Task: estimate the DFT-HSE06 result for Al2B3As3Sb2 (Imm2) (+2% uniaxial strain along [010]).
Answer: computed band gap 0.00 eV

Task: estimate the DFT-HSE06 result for In3As2Sb (P-3m1) (+1.2% uniaxial strain along [0001]).
Answer: computed band gap 0.00 eV